## Ag5Br2F3 (space group C2/m)
DFT-r2SCAN results
formation energy: -0.9 eV/atom

## Pa3B2C4 (space group Immm)
DFT-r2SCAN results
formation energy: -0.6 eV/atom

## LuPu2O6 (space group Immm)
r2SCAN+U results
formation energy: -3.5 eV/atom

## BaSrAgZn (space group F-43m)
DFT-r2SCAN results
formation energy: -0.2 eV/atom